Computed values

[binary-encounter-Bethe (BEB) theory on G0W0 levels//ωB97X-D3(BJ)] gaseous TaF4(NHtBu), name: (tert-butylamido)tetrafluorotantalum (remark: not checked against measurements): total electron-impact ionization cross section at 12 eV = 0.158 Å², total electron-impact ionization cross section at 15 eV = 1.13 Å², total electron-impact ionization cross section at 20 eV = 5.27 Å², total electron-impact ionization cross section at 30 eV = 12.2 Å², total electron-impact ionization cross section at 50 eV = 18.8 Å², total electron-impact ionization cross section at 70 eV = 21.0 Å²
[r2SCAN+rVV10] unsupported 6-cation-layer (111) slab cleaved from ferroelectric o-ZrO2 (Pca21), polarization along c, 1 OH⁻ added on the face P points toward and 1 H⁺ on the face it points away from, 2 La replacing Zr with 1 O vacancy per 46 Å² cell, dopants in the first cation layer of the face P points toward (remark: not checked against measurements; sensitive to the arrangement of H; the k-mesh can miss a band edge): surface ionization energy at the positive end of the polarization = 5.54 eV, ionisation energy at the polarisation's negative face = 6.30 eV, electron affinity χ of the positively poled surface = 1.24 eV, electron affinity (negative polarization face) = 2.01 eV, calculated E_gap (counting any surface states) = 4.3 eV
[HSE06 ΔSCF on r2SCAN+rVV10 geometries] bare MgO(100) surface, surface Mg atom (bonded to 5 O, and to F of the adsorbate; 0.1 Å above the adsorbate-free surface's top heavy atom; one of 4 alike) beside intact adsorbed MoF6, adsorbed at an areal density of 0.71/nm² (remark: its lab check passed, but had no case like this; a bond of the surface opens): ΔBE(Mg 2p3/2) vs. the substrate peak = 0.84 eV
[r2SCAN with a full core hole] amorphous indium gallium zinc oxide with an atomic ratio of In:Ga:Zn = 5:1:6, O atom (of a hydroxyl; neighbours Zn at 2.05 Å (which has 4 O), In at 2.18 Å (6 O), In at 2.22 Å (5 O); H at 1.020 Å; 1.02 Å from the defect) at interstitial H (charge +1; as a hydroxyl; nearest metals Zn at 2.2 Å, In at 2.5 Å, Zn at 2.5 Å, In at 2.5 Å and In at 2.6 Å), convolved with a 1 eV broadening function, energies calibrated on the observed peak of ZnO (remark: not checked against measurements; a learned potential made the glass): X-ray absorption cross-section σ at O K-edge peak 1 of 2 = 0.58 Mb, σ_peak (O K-edge, 2nd of 2 peaks) = 1.58 Mb